Task: estimate the DFT (r2SCAN) result for Ti2TaNbC4 [P4/mmm].
Answer: single-crystal elastic constant C33 653.2 GPa, single-crystal elastic constant C44 203.0 GPa, polycrystalline Poisson's ratio ν (Hill average) 0.200, longitudinal wave velocity of the polycrystalline aggregate 8.558 km s⁻¹, transverse wave speed c_T in a polycrystalline solid 5.242 km s⁻¹ and Θ_D (elastic) 782.0 K

Task: estimate the r2SCAN0 result for matlockite-type CaFCl.
Answer: calculated VBM–CBM gap 8.37 eV

Task: estimate the DFT-PBEsol result for α-tantalum hemicarbide (at 9 GPa).
Answer: single-crystal elastic constant C33 588.1 GPa, single-crystal elastic constant C44 153.2 GPa, polycrystalline Poisson's ratio ν (Hill average) 0.278, longitudinal wave velocity of the polycrystalline aggregate 5.800 km s⁻¹, transverse wave speed c_T in a polycrystalline solid 3.217 km s⁻¹ and Θ_D (elastic) 451.3 K

Q: What does PET-OMAD-S (machine-learned potential) give for InAlPAs [Pmm2]?
A: The average volume per atom is 24.0 Å³/atom.

Q: What does DFT-PBEsol give for rhombohedral antimony ((10-10) biaxial strain, ε = +2%)?
A: The c-axis length is 11.29 Å, the volumetric mass density is 6.618 g cm⁻³, the average distance from each atom to its closest neighbor is 2.910 Å, the minimum first-shell distance around Sb is 2.910 Å, the longest Sb–neighbour distance in the first coordination sphere is 3.361 Å and the strain component in the direction normal to (10-10) is -1.497 %.
Experiment gives unstrained Sb (metallic, hexagonal, R-3m) a density of 6.684 g/cm³. Experiment gives unstrained Sb (trigonal, R-3m) a = 4.307, c = 11.273 Å.

Task: estimate the HSE06@PBE result for ordered Mg0.5Hg0.5S [P-4m2].
Answer: calculated VBM–CBM gap 2.12 eV

Q: What does PET-OMat-S (machine-learned potential) give for VZrTi2N4 [P4/mmm]?
A: The single-crystal elastic constant C44 is 113.1 GPa, the polycrystalline Poisson's ratio ν (Hill average) is 0.264, the longitudinal wave velocity of the polycrystalline aggregate is 8.537 km s⁻¹, the transverse wave speed c_T in a polycrystalline solid is 4.835 km s⁻¹ and the Θ_D (elastic) is 737.5 K.

Task: estimate the PBE+D3 result for cubic gallium antimonide ((001) biaxial strain, ε = -1.2%).
Answer: E_strained − E_unstrained 2.275 meV per atom and mean in-plane stress σ_∥ (positive = tensile) -0.995 GPa

Q: What does revTPSS give for CaZn2As2 [P-3m1] (on the lattice of CaZn2P2)?
A: The conduction-band effective mass is 0.30 m_0.

Task: estimate the DFT-PBEsol result for nitratine (NaNO3) [R-3c].
Answer: bulk elastic modulus 29 GPa
Experimentally, it has a bulk modulus of 26.7 GPa.

Task: estimate the DFT-PBE result for TiAgCuW [P4mm] (remark: doubtful: it includes the strain energy of another functional's geometry).
Answer: enthalpy of formation 0.15 eV atom⁻¹

Q: What does PET-MAD-S 1.6 (machine-learned potential) give for InBPSb [R3m] ((0001) biaxial strain, ε = +3%)?
A: The E_strained − E_unstrained is 18.34 meV per atom and the mean in-plane stress σ_∥ (positive = tensile) is 4.297 GPa.